First-principles data

formula	symmetry	system	theory	remark	energy of substitution [eV]
Sn5Ge3Si4	Pm	P substituting for Sn (site 5 of 5), 1 in 10	HSE06 hybrid DFT	-	0.2
Co1 Fe3	C2/m, No. 12	Cu dopant on a Fe site (site 2 of 3), 1-in-24 replacement	HSE06 hybrid DFT	doubtful: it includes the strain energy of another functional's geometry	1.1
HInO2	P213	Tl substituting for In, 1 in 8	r2SCAN meta-GGA	-	2.7
Al1 Ga1 La1 Y1	F-43m, No. 216	Zn dopant on an Al site, 1-in-16 replacement	HSE06 hybrid DFT	-	0.0
SrFeCr2O8	P-3	N substituting for O (1-fold site), 1 in 24	r2SCAN meta-GGA	-	3.2
Ca5 P2 Sb1	Fmmm, No. 69	Se dopant on a P site, 1-in-8 replacement	DFT (PBEsol)	-	-0.9
O4 Pb3	Pbam, No. 55	Ca dopant on a Pb site (site 2 of 2), 1-in-12 replacement	r2SCAN meta-GGA	-	-3.6
C1 N2 Nb2 W1	P-6m2, No. 187	P dopant on a N site, 1-in-8 replacement	DFT (PBEsol)	-	2.1
Cd1 Mg1 O6 Zn4	Pm, No. 6	Li dopant on a Mg site, 1-in-4 replacement	r2SCAN+D3(BJ)-ATM	-	3.2
InGa7P8	R3m	S substituting for P (site 3 of 8), 1 in 24	DFT (PBEsol)	-	0.5
In1 Mn1 Rh2	Fm-3m, No. 225	Pb dopant on an In site, 1-in-8 replacement	PET-OMat-S (machine-learned potential)	not the ground state	0.8
hexagonal WSi2	-	Gd dopant on a W site, 1-in-9 replacement	SevenNet-0 (machine-learned potential)	-	-0.1
Ca1 Cu1 La1 Se2 Te1	Cmcm, No. 63	As dopant on a Te site, 1-in-6 replacement	MS-B86bl	doubtful: it includes the strain energy of another functional's geometry	1.3
wolframite-type GaTaO4	-	Rh dopant on a Ga site, 1-in-4 replacement	SevenNet-l3i5 (machine-learned potential)	-	3.2
NiCuIn3	P3m1	Pb substituting for In (next to 3 Cu, 6 In and 2 Ni), 1 in 18	r2SCAN meta-GGA	-	0.9
Cd8SSe3Te4	P3m1	P substituting for Se (site 2 of 3), 1 in 9	MACE-MPA-0 (machine-learned potential)	-	1.3
Al2 N1 Ti6	P-3m1, No. 164	Ga dopant on an Al site, 1-in-6 replacement	PET-MAD-S 1.6 (machine-learned potential)	-	-0.1
Al3 Co1 Ru2	Fmmm, No. 69	Ga dopant on an Al site (next to 2 Co and 6 Ru), 1-in-12 replacement	optB86b-vdW	doubtful: it includes the strain energy of another functional's geometry	0.7
Heusler TiCu2Al	-	Ru dopant on a Ti site, 1-in-8 replacement	r2SCAN meta-GGA	-	1.8
Ta3Sn	Pm-3n	Ni substituting for Sn, 1 in 8	HSE06 hybrid DFT	-	1.6
Ga1 Rh9 W2	P4/mmm, No. 123	Si dopant on a Ga site, 1-in-4 replacement	BEEF-vdW	doubtful: it includes the strain energy of another functional's geometry	-0.1
LiNbO3-type ZnSnO3	R3c, No. 161	Te dopant on a Sn site, 1-in-8 replacement	MACE-MPA-0 (machine-learned potential)	-	2.5
high-pressure clinoenstatite (MgSiO3)	C2/c	Ga substituting for Mg (site 1 of 2), 1 in 12	PET-OMat-S+D3(BJ) (machine-learned potential)	-	2.5
As3 Ga6 P1 Sb2	C2, No. 5	Cd dopant on a Ga site (next to 2 As, 1 P and 1 Sb), 1-in-24 replacement	r2SCAN+SOC	doubtful: it includes the strain energy of another functional's geometry	0.9
Al4 As1 Ga2 N5	Cm, No. 8	C dopant on a N site (site 2 of 5), 1-in-10 replacement	MACE-MPA-0 (machine-learned potential)	-	2.7
As1 Ga4 N1 P2	Cm, No. 8	O dopant on a P site (site 2 of 2), 1-in-8 replacement	r2SCAN meta-GGA	-	-1.0
zinc-blende GaN	F-43m, No. 216	Cl dopant on a N site, 1-in-16 replacement	r2SCAN meta-GGA	doubtful	4.8
La2Zr2O7 pyrochlore	-	Sc dopant on a La site, 1-in-8 replacement	MACE-MPA-0 (machine-learned potential)	-	0.9
orthorhombic Cd2SnO4	-	vanadium dopant on a Sn site, 1-in-4 replacement	r2SCAN meta-GGA	-	-1.8
Au2 In1	I4/mmm, No. 139	Cu dopant on an Au site, 1-in-18 replacement	SevenNet-0 (machine-learned potential)	-	0.3
monoclinic ZrMo2O8	C2/c, No. 15	Ta dopant on a Zr site, 1-in-4 replacement	r2SCAN meta-GGA	-	2.6
Mg1 O6 V2	C2/m, No. 12	As dopant on an O site (2-fold site), 1-in-36 replacement	DFT (PBEsol)	doubtful: this method may have relaxed the cell to another structure than the given one	5.8